Hf6Ti7B16 (No. 44)
functional: PBEsol, at 300 K with vibrations
PBEsol volume at 300 K including vibrational effects: 10.79 Å³ per atom

SrHf(BO3)2 (No. 148)
functional: PBEsol, at 300 K with vibrations
PBEsol volume at 300 K including vibrational effects: 12.14 Å³ per atom